Simulation summary

α-cristobalite SiO2(101) surface with 4.9 single silanol groups per nm², band of the Si-O stretch of OH bonded to Si (mixed with the bend of OH bonded to Si; motion of the slab's own bonds; the higher in wavenumber of 2 such; one mode per cell) at the reacting site before the step O-H* + Ir(MeCp)(chd) → O-Ir(chd)* + MeCpH (chd = 1,3-cyclohexadiene), cell covering 1.6 square nanometres / rev-vdW-DF2 (remark: not checked against measurements) / out-of-plane IR intensity per cell: 7.3 km/mol
β-Si3N4(0001) with 6.0 OH and 6.0 NH per nm², band of the N-H stretch of hydrogen-bonded NH bonded to two Si (one mode per cell) at the reacting site before the step O-H* + Hf(NMe2)4 → O-Hf(NMe2)3* + HNMe2, 1.5 nm² cell / GGA-PBEsol (remark: not checked against measurements) / out-of-plane IR intensity per cell: 8.2 km/mol
bare Mo(110), band of the symmetric Mo-C stretch of CH bonded to two C and two Mo (mixed with the skeletal bend at CH bonded to two C and two Mo; Mo-C stretch of CH bonded to two C and Mo; one mode per cell) at the reacting site before the step C5H5* + H* → CpH (earlier: CpH dissociates at a bond to H), 1.1 nm² cell / GGA-PBEsol (remark: not checked against measurements) / out-of-plane IR intensity per cell: 0.2 km/mol
bare α-Al2O3(0001), band of the antisymmetric Al-O stretch of O bonded to three Al and Hf (mixed with the symmetric Hf-O stretch of O bonded to three Al and Hf; Al-O stretch of O bonded to three Al and Hf; the higher in wavenumber of 2 such; one mode per cell) at the reacting site before the step HfCl3* → HfCl2* + Cl* (earlier: HfCl4 dissociates at its bond to Cl), 1.4 nm² cell / GGA-PBEsol (remark: not checked against measurements; other bonds also changed, which the equation doesn't show) / out-of-plane IR intensity per cell: 44 km/mol